Computed values

| formula | symmetry | method | shear modulus (Hill average) [GPa] | Young's modulus (Hill average) [GPa] | elastic constant C11 [GPa] | elastic constant C12 [GPa] | elastic constant C13 [GPa] | elastic constant C33 [GPa] |
|---|---|---|---|---|---|---|---|---|
| SrNi2Ge | R-3m | PET-OMat-S (machine-learned potential) | 30.31 | 79.32 | 167.9 | 77.17 | 20.49 | 95.86 |